Simulation summary

Formula; Space group; System; Theory; Specific surface energy [J/m^2]
NiCaC2 (100); Amm2; ISPIN = 1; r2SCAN meta-GGA; 1.38